Calculated properties

compound, space group, system, functional, remark, E_f [eV]
Pt₃Pd₅, R3̄m, "neutral point defect V(Pt), supercell size: 32 atoms, chemical potential limit: Pt-rich", rVV10, doubtful: it includes the strain energy of another functional's geometry, 0.82
Ca₂BiSbO₆, R3, "neutral point defect Biᵢ, relative to the pure elements, supercell of 40 atoms", DFT-PBEsol, -, 4.39
YSAG (Y₃Sc₂Al₃O₁₂), -, "neutral point defect Sc(Y), relative to the pure elements, supercell of 80 atoms", DFT (LDA), doubtful: it includes the strain energy of another functional's geometry, 1.22
Sr₆IrPt, P3̄1c, "neutral point defect Pt(Ir), relative to the pure elements, supercell of 32 atoms", SCAN+rVV10, doubtful: it includes the strain energy of another functional's geometry, -1.80
MgSc₂Hf, R3̄m, "neutral point defect V(Hf), relative to the pure elements, supercell of 36 atoms", DFT-PBEsol, doubtful: it relaxed to a cell whose proportions differ from the given one's by over 8%, 2.18
Ca₂Rh₃AgO₈, R3m, "neutral point defect V(Ca) (6-fold site), relative to the pure elements, supercell of 56 atoms", DFT (r2SCAN), -, 7.30
Sr₂LaTaO₆, P2₁/c, "neutral point defect Ta(La), relative to the pure elements, supercell of 40 atoms", SevenNet-l3i5 (machine-learned potential), -, 3.54
Ba3OS2, P-3m1, "neutral O interstitial, 24-atom cell, from the pure elements", DFT (r2SCAN), -, -1.02
CdZnSSe, R3m, "neutral S vacancy (site 3 of 4), 48-atom cell, from the pure elements", DFT (r2SCAN), -, 2.77
In2Ga4As5Sb, Pm, "neutral In vacancy (next to 4 As), 24-atom cell, from the pure elements", rev-vdW-DF2, doubtful: it includes the strain energy of another functional's geometry, 2.31
YPdGa₂, Cmcm, "neutral point defect V(Pd), relative to the pure elements, supercell of 32 atoms", r2SCAN+D3(BJ)+SOC, -, 2.63
BaAu₂Ga₂, P4/nmm, "neutral point defect V(Ba), relative to the pure elements, supercell of 40 atoms", DFT (r2SCAN), -, 3.37